Calculated properties

r²SCAN+rVV10 gives the band of the wag of GeH2 bonded to two Si (mixed with the twist of GeH2 bonded to two Si; one mode per cell) at the reacting site before the step Cl* + H* → HCl(g) (with one atom from each of two neighbouring top atoms that aren't dimerised (SiH-Cl and GeH-H); each site atom also has an outer H) on (2×1) Si(001) with H termination everywhere else (2.4 nm² cell) a band position (harmonic approximation) of 590 cm-1 and an ω_harm (D in place of H) of 423 cm-1.
r²SCAN+rVV10 predicts that the band of the bend of OH bonded to Si (mixed with the motion of the slab's own bonds; one mode per cell) at the reacting site before the step O-MoCl4* + H2O → O-MoCl3(OH)* + HCl (earlier: MoCl5 binds at O-H and loses Cl as HCl) on OH-terminated α-cristobalite SiO₂(101) with 4.9 single Si-OH groups per nm² (1.6 nm² cell) (remark: such values missed their lab check in r2SCAN+rVV10) has a band position (harmonic approximation) of 986 cm-1.